DFT results

compound	symmetry	system	expt.	theory	remark	result
Ag₂FBr	P4/nmm	-	-	PBE+D3	without LO-TO splitting	ω_max(Γ) 341 cm^-1
InGaAlP₃	P3m1	-	-	optB88-vdW	-	direction-averaged hole mass m_h (harmonic mean) 0.263 m_0
Mg2ZnO3	P-3m1	-3% uniaxial strain along [0001], other dimensions held	-	DFT (PBEsol)	-	E_strained − E_unstrained 9.428 meV per atom; longitudinal stress in uniaxial tension (+) or compression (−) -10.32 GPa
RbCaHfNbO₆	F-43m	at the lattice parameters of KCaHfNbO₆	-	DFT (PBEsol)	doubtful	direction-averaged hole mass m_h (harmonic mean) 1.335 m_0
2H-tungsten diselenide	-	-	WSe2 (P63/mmc): Young's modulus = 258.6 GPa (monolayer)	DFT (LDA)	-	Voigt–Reuss–Hill shear modulus 48.50 GPa; modulus of elasticity (Hill average) 116.0 GPa; c11 208.8 GPa; c12 41.03 GPa; c13 16.81 GPa
ordered Sc₀.₅In₀.₅N	P4/mmm	under uniaxial strain of +2.4% in the [110] direction	-	DFT (PBE)	-	length of lattice vector a 3.277 Å; length of lattice vector c 4.613 Å; theoretical density 6.299 g/cm³; mean distance to the closest neighbouring atom 2.282 Å; d_min(N–first shell) 2.282 Å; maximum first-shell bond length around nitrogen 2.351 Å
Zr5HfCN5	P3m1	-	-	PET-OMAD-S (machine-learned potential)	-	Voigt–Reuss–Hill shear modulus 140.8 GPa; modulus of elasticity (Hill average) 352.4 GPa; c11 415.7 GPa; c12 130.1 GPa; c13 165.1 GPa; c33 375.4 GPa
BiNiO₃ (bismuth nickelate)	R3c	-	-	PET-OMAD-S (machine-learned potential)	-	Voigt–Reuss–Hill shear modulus 48.58 GPa; modulus of elasticity (Hill average) 130.7 GPa; c11 238.7 GPa; c12 147.7 GPa; c13 90.38 GPa; c33 170.6 GPa
YCoNi₄	Cmmm	-	-	DFT (PBEsol)	-	total magnetic moment per atom 0.44 Bohr magnetons per atom
ordered GaTe₀.₅S₀.₅	Fmmm	-	-	DFT (r2SCAN)	-	theoretical density 4.863 g/cm³; mean distance to the closest neighbouring atom 2.616 Å; length of lattice vector a 6.451 Å; unit cell dimension b 11.08 Å; length of lattice vector c 11.43 Å; mean distance between the Ga site and its first-shell neighbors 3.097 Å
GaAlAsSb	R3m	+2% biaxial (0001) strain at constant perpendicular cell length	-	PBE+D3(BJ)	-	E_strained − E_unstrained 8.693 meV per atom; average in-plane normal stress (+ tensile, − compressive) 2.534 GPa
InB₃Sb₄	R3m	-	-	DFT (LDA)	-	formation enthalpy 0.40 eV atom⁻¹
YScAlN₃	P3m1	-	-	GW (G0W0@LDA)	-	computed minimum direct energy gap 2.501 eV
ScGa₂AlO₆	R3	-	-	DFT (PBEsol)	-	direction-averaged hole mass m_h (harmonic mean) 2.047 m_0
TiCo₆Si₂Ge₄	P-6m2	-	-	MACE-MPA-0 (machine-learned potential)	-	Voigt–Reuss–Hill shear modulus 92.91 GPa; modulus of elasticity (Hill average) 239.7 GPa; c11 292.7 GPa; c12 116.9 GPa; c13 119.3 GPa; c33 442.8 GPa
ordered Sn₀.₁₂₅Si₀.₃₇₅Ge₀.₅	Amm2	applied [100]–[001] shear of +3.6%	-	DFT (LDA)	-	computed band gap 0.00 eV